r2SCAN+rVV10 predicts that polar orthorhombic (Pca21) HfO2 with Ti on 6.25% of the cation sites (stress-free, one quasi-random Hf30Ti2O64 cell, uniform polarization reversal with the polar and spacer layers swapping roles) has a mean anion travel with respect to the cation sublattice of 0.568 Å and an effective charge of an anion over its travel of -1.95 e.